Formula & Space group & Case & Functional & Remark & Result \\
\hline
IKO₆Pt & P312, No. 149 & -0.75% biaxial strain in the (11-20) plane & r2SCAN meta-GGA & - & energy relative to the unstrained cell 0.547 meV/atom; mean in-plane stress, positive in tension -0.755 GPa \\
ordered In₀.₅Al₀.₅Cl₃ & C2, No. 5 & +1% biaxial strain in the (001) plane & r2SCAN+D3(BJ) & - & energy relative to the unstrained cell 1.181 meV/atom; mean in-plane stress, positive in tension 0.762 GPa \\
AlGaInN₃ & Cm, No. 8 & +1.6% biaxial strain in the (010) plane, other dimensions held & SevenNet-0 (machine-learned potential) & - & energy relative to the unstrained cell 7.849 meV/atom; mean in-plane stress, positive in tension 6.016 GPa \\
InS (indium(II) sulfide) & Pnnm, No. 58 & -0.5% biaxial strain in the (001) plane & vdW-DF2 & - & energy relative to the unstrained cell 0.363 meV/atom; mean in-plane stress, positive in tension -0.337 GPa \\
Au₂SbSn & R3̄m, No. 166 & -1.5% biaxial strain in the (11-20) plane & PET-OMat-S (machine-learned potential) & - & energy relative to the unstrained cell 2.843 meV/atom; mean in-plane stress, positive in tension -1.240 GPa \\
HgMgTe₄Zn₂ & P3m1, No. 156 & -3% biaxial strain in the (0001) plane, other dimensions held & DFT (PBEsol) & - & energy relative to the unstrained cell 18.29 meV/atom; mean in-plane stress, positive in tension -3.375 GPa \\
La3Ga2 & I4/mmm & +3% biaxial strain in the (001) plane & AM05 & doubtful & energy relative to the unstrained cell 7.094 meV/atom \\
ordered Mg₀.₅Cd₀.₅S & R3m, No. 160 & +1.5% biaxial strain in the (0001) plane & CHGNet 0.3.0 (machine-learned potential) & - & energy relative to the unstrained cell 1.762 meV/atom; mean in-plane stress, positive in tension 0.874 GPa \\
ottemannite (ditin trisulfide) & Pnma, No. 62 & +1.5% uniaxial strain along [010] & r2SCAN meta-GGA & - & energy relative to the unstrained cell 1.264 meV/atom; uniaxial stress, positive in tension 1.077 GPa \\
As₂BiCd₂SbSn₂ & C2, No. 5 & -1.2% uniaxial strain along [100] & PBE0 & - & energy relative to the unstrained cell 0.838 meV/atom; uniaxial stress, positive in tension -0.730 GPa \\
Cd₂MgS₃ & P3m1, No. 156 & -2% biaxial strain in the (0001) plane & r2SCAN meta-GGA & - & energy relative to the unstrained cell 5.855 meV/atom; mean in-plane stress, positive in tension -1.944 GPa \\
Pt₅W & P6̄2m, No. 189 & +3% uniaxial strain along [1-100] & SevenNet-0 (machine-learned potential) & - & energy relative to the unstrained cell 6.027 meV/atom; uniaxial stress, positive in tension 3.547 GPa \\